Calculated properties

C1 N1 Nb2 [P-6m2], chlorine replacing carbon (ClC), 1 in every 12 substituted / r2SCAN+D3(BJ)-ATM / substitutional energy: 0.24 eV